Calculated properties

Formula & Space group & Case & Method & Remark & Hf 4f initial-state CLS (binding-energy scale, perfect-crystal reference) of one atom at a distance of 2.4 Å from the defect centre [eV] & Hf 4f initial-state CLS (binding-energy scale, perfect-crystal reference) of one atom at a distance of 2.6 Å from the defect centre [eV] & Hf 4f initial-state CLS (binding-energy scale, perfect-crystal reference) of one atom at a distance of 2.7 Å from the defect centre [eV] & Hf 4f initial-state CLS (binding-energy scale, perfect-crystal reference) of one atom at a distance of 2.9 Å from the defect centre [eV] & Initial-state Hf 4f BE shift vs. pristine bulk (one atom at 3.1 Å from the defect center, lower-valued of 2 distinct environments there) [eV] & Initial-state Hf 4f core-level shift (CLS, binding-energy scale) from pristine bulk for one atom in the shell 3.1 Å from the defect center, higher in value of the shell's 2 site classes [eV] \\
\hline
monoclinic HfO2 & P21/c & interstitial B, charge +1 & r2SCAN meta-GGA & such values missed their lab check, which had only other elements; the frozen core may make Hf's shifts 10 to 20% too large & -0.30 & 0.46 & 0.43 & 0.38 & 0.19 & 0.48 \\